DFT results

amorphous InGaZnO4 of low density (5.53 g/cm³), O atom (neighbours Ga at 1.82 Å (which has 4 O), Zn at 1.94 Å (4 O), Zn at 2.00 Å (4 O), Zn at 2.27 Å (4 O); 2.47 Å from the defect) at interstitial H (charge 0; as H on metal; nearest metals Zn at 1.8 Å, Zn at 1.8 Å, Zn at 2.5 Å, Zn at 2.6 Å and Ga at 2.8 Å) by HSE06 on r²SCAN geometries (remark: a learned potential made the glass; the structure isn't a minimum in HSE06; this form is never the stable one in HSE06) -> oxygen-17 isotropic hyperfine coupling (HFC) -31.4 MHz, ¹⁷O hyperfine coupling A$_{xx}$ (smallest-magnitude principal value) -11.9 MHz, principal ¹⁷O hyperfine coupling constant of intermediate magnitude -12.0 MHz, ¹⁷O hyperfine principal value (largest in magnitude) -70.3 MHz
amorphous In-Ga-Zn-O (In:Ga:Zn = 1:3:2), O atom (neighbours Ga at 1.90 Å (which has 3 O), Ga at 1.91 Å (4 O), Ga at 1.97 Å (4 O); 2.18 Å from the defect) at an O vacancy (charge +1; the missing O was bonded to 3 Ga; nearest metals Ga at 1.9 Å, Ga at 1.9 Å, Ga at 2.1 Å, Ga at 3.5 Å and Ga at 3.6 Å) by r2SCAN (remark: not checked against measurements; a learned potential made the glass; this form is never the stable one in HSE06) -> oxygen-17 isotropic hyperfine coupling (HFC) -88.0 MHz, ¹⁷O hyperfine coupling A$_{xx}$ (smallest-magnitude principal value) -78.0 MHz, principal ¹⁷O hyperfine coupling constant of intermediate magnitude -79.0 MHz, ¹⁷O hyperfine principal value (largest in magnitude) -106 MHz
amorphous In-Ga-Zn-O (In:Ga:Zn = 3:1:2), O atom (neighbours Ga at 1.84 Å (which has 4 O), In at 2.08 Å (5 O), In at 2.23 Å (6 O); 3.3 Å from the defect) at an O vacancy holding one H (charge 0; as H on metal; the missing O was bonded to 2 In, 1 Ga and 1 Zn; nearest metals Zn at 1.9 Å, Ga at 2.0 Å, In at 2.1 Å, In at 2.2 Å and Ga at 3.7 Å) by r2SCAN (remark: not checked against measurements; a learned potential made the glass; it may ionize in a larger cell; this form is never the stable one in HSE06) -> oxygen-17 isotropic hyperfine coupling (HFC) -51.7 MHz, ¹⁷O hyperfine coupling A$_{xx}$ (smallest-magnitude principal value) -45.8 MHz, principal ¹⁷O hyperfine coupling constant of intermediate magnitude -46.1 MHz, ¹⁷O hyperfine principal value (largest in magnitude) -63.3 MHz
amorphous gallium zinc oxide with an atomic Ga:Zn ratio of 5:1, O atom (neighbours Ga at 1.86 Å (which has 4 O), Zn at 1.94 Å (4 O), Ga at 2.03 Å (4 O); 2.26 Å from the defect) at an O vacancy holding two H (charge +1; as one H on metal and a hydroxyl; the missing O was bonded to 3 Ga; nearest metals Ga at 1.8 Å, Ga at 1.9 Å, Ga at 2.3 Å, Zn at 2.8 Å and Ga at 3.0 Å) by LAK on r²SCAN geometries (remark: not checked against measurements; a learned potential made the glass; this form is never the stable one in HSE06) -> oxygen-17 isotropic hyperfine coupling (HFC) -88.0 MHz, ¹⁷O hyperfine coupling A$_{xx}$ (smallest-magnitude principal value) -75.0 MHz, principal ¹⁷O hyperfine coupling constant of intermediate magnitude -75.0 MHz, ¹⁷O hyperfine principal value (largest in magnitude) -114 MHz
amorphous gallium zinc oxide with an atomic Ga:Zn ratio of 1:1, O atom (neighbours Ga at 1.81 Å (which has 4 O), Ga at 1.84 Å (3 O), Zn at 2.03 Å (5 O); 3.06 Å from the defect) at an O vacancy holding one H (charge 0; as H on metal; the missing O was bonded to 2 Ga and 1 Zn; nearest metals Ga at 1.8 Å, Ga at 2.0 Å, Zn at 2.4 Å, Ga at 3.6 Å and Ga at 3.7 Å) by HSE06 on r²SCAN geometries (remark: not checked against measurements; a learned potential made the glass; this form is never the stable one in HSE06) -> oxygen-17 isotropic hyperfine coupling (HFC) -43.8 MHz, ¹⁷O hyperfine coupling A$_{xx}$ (smallest-magnitude principal value) -32.5 MHz, principal ¹⁷O hyperfine coupling constant of intermediate magnitude -33.0 MHz, ¹⁷O hyperfine principal value (largest in magnitude) -65.9 MHz
amorphous indium gallium oxide with an atomic In:Ga ratio of 1:1, O atom (neighbours Ga at 1.85 Å (which has 4 O), Ga at 1.86 Å (3 O), In at 2.16 Å (5 O); 2.89 Å from the defect) at an O vacancy (charge +1; the missing O was bonded to 3 Ga; nearest metals Ga at 2.0 Å, Ga at 2.0 Å, Ga at 2.4 Å, In at 3.4 Å and Ga at 3.7 Å) by HSE06 on r²SCAN geometries (remark: not checked against measurements; a learned potential made the glass; it may ionize in a larger cell; this form is never the stable one in HSE06) -> oxygen-17 isotropic hyperfine coupling (HFC) -98.0 MHz, ¹⁷O hyperfine coupling A$_{xx}$ (smallest-magnitude principal value) -90.0 MHz, principal ¹⁷O hyperfine coupling constant of intermediate magnitude -91.0 MHz, ¹⁷O hyperfine principal value (largest in magnitude) -115 MHz
amorphous In-Ga-Zn-O (In:Ga:Zn = 2:1:3), O atom (neighbours Ga at 1.86 Å (which has 4 O), Ga at 1.86 Å (4 O), In at 2.11 Å (4 O); 3.76 Å from the defect) at an O vacancy holding one H (charge 0; as H on metal; the missing O was bonded to 3 In and 1 Zn; nearest metals In at 2.0 Å, In at 2.1 Å, Zn at 2.4 Å, Zn at 3.2 Å and Zn at 3.2 Å) by HSE06 on r²SCAN geometries (remark: not checked against measurements; a learned potential made the glass; it may ionize in a larger cell; this form is never the stable one in HSE06) -> oxygen-17 isotropic hyperfine coupling (HFC) -83.0 MHz, ¹⁷O hyperfine coupling A$_{xx}$ (smallest-magnitude principal value) -73.0 MHz, principal ¹⁷O hyperfine coupling constant of intermediate magnitude -73.0 MHz, ¹⁷O hyperfine principal value (largest in magnitude) -102 MHz
amorphous In-Ga-Zn-O (In:Ga:Zn = 1:1:4), O atom (neighbours Zn at 1.84 Å (which has 3 O), Zn at 1.94 Å (4 O), Zn at 1.95 Å (4 O); 2.95 Å from the defect) at an O vacancy (charge +1; the missing O was bonded to 1 Ga and 3 Zn; nearest metals Ga at 1.7 Å, Zn at 1.7 Å, Zn at 2.2 Å, Zn at 2.6 Å and Zn at 2.9 Å) by LAK on r²SCAN geometries (remark: not checked against measurements; a learned potential made the glass; this form is never the stable one in HSE06) -> oxygen-17 isotropic hyperfine coupling (HFC) -24.2 MHz, ¹⁷O hyperfine coupling A$_{xx}$ (smallest-magnitude principal value) -10.8 MHz, principal ¹⁷O hyperfine coupling constant of intermediate magnitude -11.0 MHz, ¹⁷O hyperfine principal value (largest in magnitude) -50.8 MHz
amorphous gallium zinc oxide with an atomic Ga:Zn ratio of 1:2, O atom (neighbours Ga at 1.80 Å (which has 3 O), Zn at 1.87 Å (4 O), Zn at 1.91 Å (4 O); 2.91 Å from the defect) at an O vacancy (charge +1; the missing O was bonded to 2 Ga and 1 Zn; nearest metals Ga at 1.7 Å, Zn at 1.9 Å, Zn at 2.5 Å, Ga at 3.2 Å and Zn at 3.6 Å) by LAK on r²SCAN geometries (remark: not checked against measurements; a learned potential made the glass; this form is never the stable one in HSE06) -> oxygen-17 isotropic hyperfine coupling (HFC) -39.9 MHz, ¹⁷O hyperfine coupling A$_{xx}$ (smallest-magnitude principal value) -28.9 MHz, principal ¹⁷O hyperfine coupling constant of intermediate magnitude -29.3 MHz, ¹⁷O hyperfine principal value (largest in magnitude) -61.4 MHz
amorphous In-Ga-Zn-O (In:Ga:Zn = 2:3:1), O atom (neighbours Ga at 1.83 Å (which has 3 O), In at 2.22 Å (5 O), In at 2.26 Å (6 O); 3.17 Å from the defect) at an O vacancy (charge +1; the missing O was bonded to 2 Ga and 1 Zn; nearest metals Ga at 1.8 Å, Ga at 1.8 Å, Zn at 2.7 Å, Ga at 3.5 Å and Zn at 3.5 Å) by HSE06 on r²SCAN geometries (remark: not checked against measurements; a learned potential made the glass; this form is never the stable one in HSE06) -> oxygen-17 isotropic hyperfine coupling (HFC) -25.1 MHz, ¹⁷O hyperfine coupling A$_{xx}$ (smallest-magnitude principal value) 0.3 MHz, principal ¹⁷O hyperfine coupling constant of intermediate magnitude -0.7 MHz, ¹⁷O hyperfine principal value (largest in magnitude) -75.0 MHz
amorphous Ga2O3, O atom (neighbours Ga at 1.86 Å (which has 3 O), Ga at 1.88 Å (5 O), Ga at 1.91 Å (4 O); 2.6 Å from the defect) at an O vacancy holding one H (charge 0; as H on metal; the missing O was bonded to 3 Ga; nearest metals Ga at 1.9 Å, Ga at 2.0 Å, Ga at 3.0 Å, Ga at 3.0 Å and Ga at 3.0 Å) by HSE06 on r²SCAN geometries (remark: not checked against measurements; a learned potential made the glass; this form is never the stable one in HSE06) -> oxygen-17 isotropic hyperfine coupling (HFC) -103 MHz, ¹⁷O hyperfine coupling A$_{xx}$ (smallest-magnitude principal value) -91.0 MHz, principal ¹⁷O hyperfine coupling constant of intermediate magnitude -91.0 MHz, ¹⁷O hyperfine principal value (largest in magnitude) -126 MHz
amorphous indium gallium oxide with an atomic In:Ga ratio of 1:2, O atom (neighbours Ga at 1.91 Å (which has 4 O), In at 2.18 Å (5 O), In at 2.27 Å (6 O), In at 2.42 Å (4 O); 3.4 Å from the defect) at an O vacancy (charge +1; the missing O was bonded to 1 In and 2 Ga; nearest metals In at 2.1 Å, Ga at 2.3 Å, Ga at 2.4 Å, In at 3.1 Å and Ga at 3.5 Å) by r2SCAN (remark: not checked against measurements; a learned potential made the glass; this form is never the stable one in HSE06) -> oxygen-17 isotropic hyperfine coupling (HFC) -68.0 MHz, ¹⁷O hyperfine coupling A$_{xx}$ (smallest-magnitude principal value) -57.6 MHz, principal ¹⁷O hyperfine coupling constant of intermediate magnitude -57.9 MHz, ¹⁷O hyperfine principal value (largest in magnitude) -88.4 MHz